Simulation summary

At the r²SCAN with half a core hole level, a hydroxyl's O at interstitial H (charge +1) in amorphous InGaZnO4 with a low mass density of 5.53 g cm⁻³ (remark: such values missed their lab check; a learned potential made the glass; some sites aren't minima in HSE06; some sites include a lasting rearrangement of the glass) shows a shift of the centroid of the O K-edge absorption (relative to the same atom without the defect, mean over 16 sites) of 1.32 eV, a shift of the centroid of the O K-edge absorption (relative to the same atom without the defect, lowest of 16 sites) of 0.97 eV, a shift of the centroid of the O K-edge absorption (relative to the same atom without the defect, highest of 16 sites) of 1.72 eV and a scatter (1σ) of the shift of the centroid of the O K-edge absorption (over 16 sites) of 0.24 eV.